Simulation summary

According to HSE06 hybrid DFT, H4CuO2F2 (C2/m) has a calculated energy band gap of 4.01 eV.
At the MS-PBEl level, CuMg3O4 (R-3m) shows a net spin moment of 0.12 Bohr magnetons per atom.